Simulation summary

Calculations on Rb2TlCo2F7 (Imm2) with HSE06 yield a calculated direct band gap of 5.12 eV and a calculated E_gap with SO coupling of 5.09 eV.
With r2SCAN, we obtain for Mg2CuAl (P4mm) a bare intraband plasma frequency ħω_p of 7.88 eV, a smallest principal Drude plasma energy ħω_p of 7.72 eV, an energy of the lowest plasmon mode of 12.86 eV, a plasmonic quality factor −ε_1/ε_2 at 633 nm of 1.3, an opaque-surface solar absorptance α_sol of 18 % and a VLT (10 nm film) of 17 %.
With r2SCAN, we obtain for BaGaTeO6 (P-31c) a Te 5s electron count per atom (filled states) of 0.7, a DOS-weighted average of E − E_F over occupied Te 5s states of -8.85 eV, a Te 5p electron count per atom (filled states) of 1.2, a DOS-weighted average of E − E_F over occupied Te 5p states of -4.75 eV, an O 2p electron count per atom (filled states) of 5.0 and a DOS-weighted average of E − E_F over occupied O 2p states of -2.06 eV.
With r2SCAN, we obtain for Cu2CdGeTe2S2 (C2) a bandgap pressure coefficient α_P of 54.2 meV/GPa, a calculated slope of E_g versus the natural logarithm of volume of -3.38 eV, a calculated V(∂E_g^dir/∂V) of -3.38 eV and a K of 62.3 GPa.
Calculations on Na3CrPu2Se6 (C2/m) with r2SCAN yield a first-neighbor distance r(Cr–Se) of 2.63 angstrom, a first-neighbor distance r(Pu–Se) of 2.90 angstrom and a first-neighbor distance r(Na–Se) of 2.95 angstrom.
With r2SCAN+rVV10, we obtain for CsLiNbCl6 (P-31c) a Cs 5p electron count per atom (filled states) of 6.0, an occupied Cs 5p band center relative to the valence band maximum of -8.36 eV, a Nb 4d electron count per atom (filled states) of 3.5, a Cl 3p electron count per atom (filled states) of 5.5 and an occupied Cl 3p band center relative to the valence band maximum of -3.80 eV.
With r2SCAN, we obtain for Zr6CrBi2 (P-62m) an abs(C_Q) for Bi of 50.1 MHz and a highest nuclear quadrupole resonance frequency of bismuth of 8.34 MHz.
With HSE06, we obtain for CsGdCdO3 (Cmcm) a calculated VBM–CBM gap of 3.52 eV.